1. α-cristobalite SiO2(101) with 4.9 single silanols per nm², band of the O-H stretch of OH bonded to Si (one mode per cell) at the reacting site after the step O-HfCl3* + iPrOH → O-HfCl2(OiPr)* + HCl (earlier: HfCl4 binds at O-H and loses Cl as HCl), 1.6 nm² cell: PBEsol (remark: another conformer than in r2SCAN+rVV10; the product may have lower forms) bond length averaged over the stretching bonds 0.977 Å
2. amorphous InGaZnO4 with 6.9 OH per nm², band of the O-H stretch of OH bonded to Ga (one mode per cell) at the reacting site after the step O-HfCl3* + H2O → O-HfCl2(OH)* + HCl (earlier: HfCl4 binds at O-H and loses Cl as HCl), 1.2 nm² cell: rev-vdW-DF2 (remark: one small patch, and a learned potential made the glass; other bonds also changed, which the equation doesn't show; the product may have lower forms) bond length averaged over the stretching bonds 0.972 Å
3. hydroxylated α-Al2O3(0001), with 15.3 bridging OH per nm², band of the O-H stretch of weakly hydrogen-bonded OH bonded to two Al and Hf (2 modes per cell) at the reacting site before the step O-H* + (O)2HfCl2* → (O)3HfCl* + HCl (earlier: HfCl4 binds at O-H and loses Cl as HCl, then the grafted group loses Cl as HCl to another O-H), 1.4 nm² cell: r2SCAN+rVV10 bond length averaged over the stretching bonds 0.969 Å, longitudinal Cartesian force constant between the bonded atoms 45.4 eV/Å², hydrogen-bond length from H to Cl or O 2.31 Å
4. Si(001)-(2×1) slab with the remaining surface sites passivated by hydrogen, band of the Si-Si stretch of SiH3 bonded to Si (mixed with the motion of the slab's own bonds; one mode per cell) at the reacting site after the step SiH3CH3(g) → SiH3* + CH3* (at the two atoms of one dimer (bare Si and bare Si)), slab model with a cell area of 2.4 nm²: r2SCAN+rVV10 (remark: the product may have lower forms) bond length averaged over the stretching bonds 2.334 Å, longitudinal Cartesian force constant between the bonded atoms 9.1 eV/Å², share of the assigned vibration in the band 75 %